With r2SCAN, we obtain for a Si vacancy near the interface of SiO2 on the polar faces of 4H-SiC (0.7 Å into the 4H-SiC from interface 1, the Si face, (0001), of 4H-SiC against SiO2) (remark: one site in one model; the same calculation in HSE06 missed its lab check) a -2/-3 trap level above the valence band edge of 4H-SiC of 2.46 eV.